Calculated properties

r2SCAN gives half-Heusler MgLiSb a volume of 24.3 Å³ per atom.
r²SCAN+rVV10 gives trigonal NbCa₂N₂ [P3̄m1, no. 164] a volume of 16.0 Å³ per atom.
r2SCAN predicts that monoclinic Al₂Zn₂S₅ [P2₁, no. 4] has a volume of 20.8 Å³ per atom.
PBEsol gives orthorhombic RhW [Pmma, no. 51] a volume of 14.4 Å³ per atom.